Calculated properties

[r²SCAN] Pt5Ga (space group Cmmm): K_0 = 250 GPa
[HSE06] strontium tin sulfide SrSnS₂ (space group #123): computed E_g (direct) = 0.26 eV, computed band gap including spin-orbit coupling = 0.17 eV, computed smallest same-k valence-to-conduction gap with SOC = 0.17 eV